Computed values

Compound, Case, Functional, Remark, Result
(101) surface of α-cristobalite SiO2 with a single-silanol density of 4.9 nm⁻², "etch step (*O)2ZrF2 + HF(g) + H2O(g) → (*O)ZrF3···*OH + H2O(g) (HF adding across the Zr-O back bond, with H2O as the proton's relay; once the site has reacted with 1 HF; Zr in place of the reacting Si atom; the site also has a dative bond to *OH), 1.63 nm² cell", RPBE//r2SCAN+rVV10, "r2SCAN+rVV10 missed its lab check on barriers; a lower adsorbed state, with the proton already passed, may exist", "E_act (adsorbed reactants → TS) 0.14 eV; ΔE_overall (maximum of later-state minus earlier-state energy, incl. desorption) 0.51 eV"
otherwise clean Si (001)-2×1 surface with +3.0% in-plane lattice strain, "reaction SiH2* → SiH* + H* (decomposition of an adsorbed fragment; the group's H moves to a surface Si atom that is two bonds from its site) bridging the two atoms of one dimer (Si and Si), 2.51 nm² cell", HSE06-D3(BJ)//r2SCAN+rVV10, r2SCAN+rVV10 missed its lab check on barriers; a bare dimer is flat rather than buckled in some state; on this stretched face a flat dimer may be lower; the path was followed in a higher electronic state, forward activation energy 1.25 eV; activation energy for the back reaction 1.10 eV
fluorinated m-HfO2(-111) with 18.3 F/nm², "etch step *HfF5 + *O + HF(g) + HF(g) → *HfF5-F + *O-H + HF(g) (HF splitting its H-F bond over HfF5 and O, with a second HF as the proton's relay), 1.31 nm² cell", HSE06-D3(BJ)//r2SCAN+rVV10, "not checked against measurements; other bonds change too; the barrier may be largely the molecule's release from another site; the surface is metastable, as it has a lower form", "E(TS) − E(adsorbed state) 1.38 eV; apparent activation barrier relative to the separated reactants -0.01 eV; max_(i<j) (E_j − E_i) along the reaction path, including desorption 1.66 eV"
amorphous Al2O3 surface bearing 7.2 OH groups per nm², "reaction O-H* + HBpin → O-B(pin)* + H2 (HBpin = pinacolborane), 1.11 nm² cell", r2SCAN+rVV10, this method missed its lab check on barriers; a higher saddle may lie on the way; includes a surface proton's move; one patch of a glass that a learned potential made; other bonds change too; the slab has a lower form, surface reaction barrier starting from the adsorbed state 0.83 eV
AlN in non-crystalline form, "reaction Al-N + NH3 → Al-NH2 + H-N of one molecule with one Al-N bond, at the bond with the lowest transition state found", r2SCAN on r2SCAN+rVV10 geometries, "barely checked against measurements; a learned potential made the glass; probably about 0.2 eV too low, to judge by coupled cluster on molecules; the search is unsure in glasses with a metal; the molecule may have easier ways to react; the attacked bond doesn't fully break; includes the molecule's move from another atom, where it may react more easily", barrier to reaction from the molecule's energetically most favourable state beside the bond 0.11 eV
bare molybdenum(110), "reaction BuNH2 → C4H10N* + H* (by C-H scission; BuNH2 = butylamine), 1.12 nm² cell", optB88-vdW//r2SCAN+rVV10, r2SCAN+rVV10 missed its lab check on barriers, surface reaction barrier starting from the adsorbed state 0.70 eV; ΔE_TS (vs. separated reactants) -0.86 eV
"clean Si(001)-2×1, with one C atom just under the site", "reaction AsH3(g) → AsH2* + H* (dissociative adsorption) at the two atoms of one dimer (bare Si and bare Si), 2.36 nm² cell", HSE06-D3(BJ)//r2SCAN+rVV10, r2SCAN+rVV10 missed its lab check on barriers, barrier height referenced to the adsorbed state 0.52 eV; relative energy of the transition state (zero = separated reactants) -0.52 eV; activation energy for the back reaction 2.30 eV
bare platinum(111), "reaction Ru(chd)(CO)3 → RuC9H8O3* (in which its Ru-C bond parts; Ru(chd)(CO)3 = tricarbonyl(1,3-cyclohexadiene)ruthenium), 1.07 nm² cell", optB88-vdW//r2SCAN+rVV10, r2SCAN+rVV10 missed its lab check on barriers; its electronic state is in doubt; the adsorbed molecule has a nearly broken bond; the saddle may be that of another motion, surface reaction barrier starting from the adsorbed state 1.81 eV
"Si0.5Ge0.5(100) with each Si–Ge dimer capped by OH at Si and H at Ge, alternating sides along the row", "etch step (*Ge)(*GeH)(*Si)Si(OH) + HF(g) + HF(g) → (*GeH)(*Si)SiF(OH) + *GeH + HF(g) (HF breaking the Si-Ge back bond, with a second HF as the proton's relay), at the Si that starts bonded to O at 1.66, Si at 2.36, Ge at 2.39 and Ge at 2.47 Å, whose 2.39 Å bond breaks, 1.22 nm² cell", HSE06-D3(BJ)//r2SCAN+rVV10, r2SCAN+rVV10 missed its lab check on barriers; one random arrangement of the alloy, E_act (adsorbed reactants → TS) 1.84 eV; transition state energy E_TS referenced to the free reactants 0.52 eV; reverse barrier from the adsorbed products 1.44 eV
clean Ge(001)-2×1, "reaction SiH3Cl(g) → SiH2Cl* + H* (dissociative adsorption) at neighbouring atoms of two dimers in one row (bare Ge and bare Ge), 2.56 nm² cell", rev-vdW-DF2//r2SCAN+rVV10, r2SCAN+rVV10 missed its lab check on barriers, barrier height referenced to the adsorbed state 0.51 eV; relative energy of the transition state (zero = separated reactants) 0.18 eV; activation energy for the back reaction 1.22 eV; energetic span of the reaction path (largest rise from any state to a later one) 0.51 eV
pristine (100) surface of TiN, "reaction Si(nPr)Cl3 → Si(nPr)Cl2* + Cl* (Si(nPr)Cl3 = trichloro(propyl)silane), 1.16 nm² cell", optB88-vdW//r2SCAN+rVV10, r2SCAN+rVV10 missed its lab check on barriers, surface reaction barrier starting from the adsorbed state 0.15 eV; ΔE_TS (vs. separated reactants) -1.67 eV
(0001)-oriented β-Si3N4 covered by NH2 and NH species at respective areal densities of 6.0 and 6.0 per nm², "etch step (*N)2(*NH)SnF + HF(g) + H2O(g) → (*N)2SnF2···*NH2 + H2O(g) (HF adding across the Sn-N back bond (to *NH), with H2O as the proton's relay; Sn in place of the reacting Si atom), 1.50 nm² cell", rev-vdW-DF2//r2SCAN+rVV10, r2SCAN+rVV10 missed its lab check on barriers; a lower path may exist, E_act (adsorbed reactants → TS) 1.02 eV; transition state energy E_TS referenced to the free reactants -0.26 eV; reverse barrier from the adsorbed products 1.28 eV
hydrogen-covered GaN(000-1), "reaction Ga(CH3)3(g) + H* → Ga(CH3)2* + CH4(g) (exchange with a surface group; the molecule's C atom bonds to the surface group's H atom, and the rest of the molecule stays on the surface) at a surface N atom, H on three top atoms in four, 1.05 nm² cell", rev-vdW-DF2//r2SCAN+rVV10, not checked against measurements, barrier height referenced to the adsorbed state 1.34 eV; relative energy of the transition state (zero = separated reactants) -0.18 eV; reverse barrier from the adsorbed products 0.87 eV
"H-terminated Si0.75Ge0.25(001)-(2×1) apart from the reaction site, pseudomorphically strained to Si (−1.0%)", "reaction Si2H6(g) → SiH3* + SiH3* (dissociative adsorption) at the two atoms of one dimer (bare Si and bare Si), 2.36 nm² cell", ωB97M-V//r2SCAN+rVV10 with a CCSD(T) cluster correction, r2SCAN+rVV10 missed its lab check on barriers; one random arrangement of the alloy, barrier height referenced to the adsorbed state 0.74 eV; relative energy of the transition state (zero = separated reactants) 0.28 eV; activation energy for the back reaction 3.03 eV; energetic span of the reaction path (largest rise from any state to a later one) 0.74 eV
amorphous Ta2O5 surface bearing 4.7 OH groups per nm², "reaction Hacac → acac* + H* (by O-H scission; Hacac = acetylacetone (enol)), 1.27 nm² cell", r2SCAN+rVV10, this method missed its lab check on barriers; one patch of a glass that a learned potential made; the slab has a lower form, surface reaction barrier starting from the adsorbed state 0.22 eV; ΔE_TS (vs. separated reactants) -1.14 eV
Cu2O(100) with 5.6 bridging OH/nm² (model of native copper oxide), "reaction C5H7O2* + H2O → Hacac + OH* at a full inhibitor layer of acetylacetone (enol) (bound by Hacac + OH* → C5H7O2* + H2O; 2.8 per nm²), 1.43 nm² cell", rev-vdW-DF2//r2SCAN+rVV10, r2SCAN+rVV10 missed its lab check on layers' densities and losses; a higher saddle may lie on the way; the saddle covers only part of the step; the top comes before the co-reactant splits, surface reaction barrier starting from the adsorbed state 0.91 eV; ΔE_TS (vs. separated reactants) 0.48 eV
clean anatase TiO2 (101) slab, "etch step *Ti + *OH + HCl(g) → *Ti-Cl + H2O(g) (HCl turning OH into H2O; once the site has reacted with 1 HCl), 1.16 nm² cell", HSE06-D3(BJ)//r2SCAN+rVV10, not checked against measurements; the barrier may be largely the molecule's release from another site, "E(TS) − E(adsorbed state) 0.55 eV; apparent activation barrier relative to the separated reactants -0.18 eV; reverse barrier from the adsorbed products 0.56 eV; max_(i<j) (E_j − E_i) along the reaction path, including desorption 0.69 eV"